With PBEsol+D3(BJ), we obtain for rhombohedral K3Au3P2 in R-3m a volume of 24 Å³ per atom.

With HSE06, we obtain for monoclinic SrCaSn2S4 in P2/m a computed electronic band gap of 1.8 eV.

Calculations on trigonal NaCaLaH6 in P3 with r²SCAN yield a volume of 13 Å³ per atom.

Calculations on rhombohedral InAl5N4As2 in R3 with PBEsol (remark: without LO-TO splitting) yield a highest-frequency Γ mode without LO–TO splitting of 797 cm⁻¹.

With MACE-MPA-0 (machine-learned potential), we obtain for orthorhombic CdSiPAs in I2_12_12_1 an E_form of -0.2 eV atom⁻¹.

Calculations on Ag4TiTe4 in I-42m (-4.5% biaxial strain in the (110) plane) with r²SCAN yield an energy relative to the unstrained structure of 27.48 meV per atom and a mean biaxial stress (tension positive) of -3.509 GPa.

With PBEsol, we obtain for hexagonal RuSi2Al6 in P-62m (on the lattice of RuGa2Al6) (remark: doubtful) a mean density of states in a window of roughly ±0.2 eV centred on E_F of 0.407 states/eV per atom.

With BEEF-vdW, we obtain for NiAs-type AlAs in P6_3/mmc (-1% uniaxial strain along [0001]) a computed electronic band gap of 0.0 eV. In the lab, unstrained AlAs (zinc blende, F-43m) shows a band gap of 2.2 eV (300 K).